Calculated properties

PET-OMat-S (machine-learned potential) gives Ti2CuAl (space group Pmmm, #47) (remark: without LO-TO splitting) a highest phonon wavenumber at q = 0 (without LO–TO splitting) of 329 cm⁻¹.